Computed values

At the r²SCAN level, CsCl-type MgPd shows a magnetization M of 0.00 μB/atom.
According to revTPSS, hexagonal HfWC<sub>2</sub> (#194) has a magnetization M of 0.00 μB/atom.